Compound & Space group & Theory & Result \\
\hline
MgCd3Se4 & P-43m & r2SCAN+rVV10 & B/G 3.54; longitudinal wave speed c_L 3.80 km/s; transverse elastic wave velocity v_t 1.72 km/s; Debye-averaged speed of sound 1.94 km/s; Debye temp. 191 K; minimum phonon thermal conductivity 0.44 W/(m·K) \\
monoclinic C₇H₁₃N₃O₅ & No. 4 & r2SCAN+rVV10 & enthalpy of formation -0.3 eV per atom \\
triclinic NaO₁₂Pu₄ & No. 2 & r2SCAN+U & net μ_spin (SOC) 6.68 μB per formula unit \\
triclinic ordered Rb₀.₅Na₀.₅NpBr₄ & No. 2 & r2SCAN+rVV10 & average electron effective mass 27.00 m_e \\
tetragonal Al₂FeIr₃ & No. 123 & r2SCAN & computed electronic band gap 0.0 eV \\
hexagonal H₄KLiZn & No. 173 & HSE06 & computed minimum direct energy gap 5.67 eV; bandgap calculated with spin–orbit coupling (SOC) 5.56 eV \\
rhombohedral HgO₈PbTc₂ & No. 166 & r2SCAN shifted to the HSE06 gap & computed E_onset − E_g 0.01 eV; absorption threshold for vertical transitions at α = 10 μm⁻¹ 2.08 eV; absorption coefficient at 589 nm from direct transitions 13 per μm; ideal solar cell efficiency for a 0.5 μm thick absorber with direct absorption only 28.7 % \\
triclinic NiO₇P₂ & No. 2 & r2SCAN+U & V/N 11 Å³/atom \\
tetragonal Cu₄NiS₄ & No. 121 & r2SCAN & Drude plasma energy ħΩ_p 2.19 eV; Fermi velocity v_F (rms) 2.20 ×10⁵ m/s; electrical resistivity times electron MFP 26.0 ×10⁻¹⁶ Ω m²; minimum plasma energy ħω_p 1.95 eV; plasma frequency along the direction where it is highest 2.30 eV; resistivity × MFP along the best axis 23.3 ×10⁻¹⁶ Ω m² \\
trigonal ordered W₀.₅Mo₀.₅Te₀.₅Se₀.₅S & No. 156 & r2SCAN+rVV10 & average Bader volume of W 13.8 Å^3; average Bader volume of Mo 14.0 Å^3; average Bader volume of Te 27.0 Å^3; average Bader volume of Se 23.6 Å^3; average Bader volume of S 22.1 Å^3 \\
trigonal KNaCmF₆ & No. 147 & r2SCAN & shortest Cm–F bond length 2.20 Å; Na–F nearest-neighbor distance 2.25 Å; K–F nearest-neighbor distance 2.61 Å \\
tetragonal Pd₄SnSr₂Zn₃ & No. 115 & r2SCAN & Pd–Zn nearest-neighbor distance 2.54 Å; Pd–Sn nearest-neighbor distance 2.65 Å; Sr–Zn nearest-neighbor distance 3.33 Å \\
orthorhombic IrO₃Sr₂ & No. 71 & r2SCAN & bulk modulus K 121 GPa \\
C10H15NO & P21 & r2SCAN+rVV10 & dE_g/dP 81.7 meV/GPa; computed volume deformation potential of the band gap a_V -0.93 eV; computed derivative of the smallest direct gap with respect to ln V -0.60 eV; bulk modulus under hydrostatic loading 11.3 GPa \\
tetragonal GaLaNNi & No. 129 & r2SCAN & average Bader volume of La 19.8 Å^3; average Bader volume of Ni 15.1 Å^3; average Bader volume of Ga 14.6 Å^3; average Bader volume of N 15.0 Å^3 \\
orthorhombic GeIn₃Sc₄ & No. 25 & r2SCAN & average Bader charge of Sc 1.47 e; average Bader charge of In -1.39 e; average Bader charge of Ge -1.69 e \\
tetragonal FeTi₂V & No. 123 & r2SCAN & T_CW -1170 K \\
orthorhombic B₄ErOs & No. 55 & r2SCAN & perceptual lightness L* 69; a* 1; yellowness (b*) -2; CIE 1976 a,b chroma 2 \\
trigonal CsO₈TeV₂ & No. 147 & r2SCAN & average Bader volume of Cs 36.2 Å^3; average Bader volume of V 8.0 Å^3; average Bader volume of Te 9.8 Å^3; average Bader volume of O 17.4 Å^3 \\
orthorhombic Ac₂AuPd₂ & No. 65 & r2SCAN & reflectivity for light of wavelength 450 nm 40 %; reflectivity for light of wavelength 550 nm 47 %; reflectivity for light of wavelength 633 nm 48 %; reflectivity for light of wavelength 650 nm 50 % \\
Cs3Mg2Br7 & I4/mmm & r2SCAN+rVV10 & in-plane (ab) electron effective mass 0.34 m_e; effective electron mass in the c direction 0.93 m_e \\
tetragonal Ga₅PtU & No. 123 & r2SCAN & average Bader charge of U 1.24 e; average Bader charge of Pt -1.43 e; average Bader charge of Ga 0.04 e \\
rhombohedral FrCmS₂ & No. 166 & r2SCAN+rVV10 & average Bader volume of Fr 39.1 Å^3; Bader basin volume averaged over Cm sites 20.0 Å^3; average Bader volume of S 31.9 Å^3 \\
tetragonal Hf₂MnPd₉ & No. 123 & r2SCAN & DOS at the Fermi level 0.30 per eV per atom \\
orthorhombic CuF₅K & No. 74 & r2SCAN & Cu–F nearest-neighbor distance 1.76 Å; K–F nearest-neighbor distance 2.73 Å \\
monoclinic LaNa₃Te₆U₂ & No. 12 & r2SCAN+rVV10 & 5s orbital population per Te atom (occupied states) 1.7; Te 5s-band center vs. VBM (occupied states) -11.05 eV; 5p orbital population per Te atom (occupied states) 4.7; Te 5p-band center vs. VBM (occupied states) -2.66 eV \\
triclinic C₂₀H₃₆N₆NiS₂ & No. 2 & r2SCAN+rVV10 & N–H nearest-neighbor distance 1.04 Å; H–C nearest-neighbor distance 1.09 Å; N–C nearest-neighbor distance 1.18 Å; C–S nearest-neighbor distance 1.63 Å; N–Ni nearest-neighbor distance 1.90 Å \\
monoclinic C₁₁H₁₁F₃O₄ & No. 5 & r2SCAN+rVV10 & enthalpy of formation -0.5 eV per atom \\
monoclinic Cu₂Pd₆Ti & No. 12 & r2SCAN & average imaginary part of the interband relative permittivity (800–2500 nm) 54 \\
hexagonal Fe₆GaMn & No. 187 & r2SCAN & DOS at the Fermi level 0.67 per eV per atom \\
hexagonal BaGe₃O₉Zr & No. 188 & r2SCAN & in-plane (ab) electron effective mass 0.54 m_e; effective electron mass in the c direction 0.44 m_e \\
tetragonal Au₅GaMg₄ & No. 123 & r2SCAN & bandgap calculated with spin–orbit coupling (SOC) 0.00 eV \\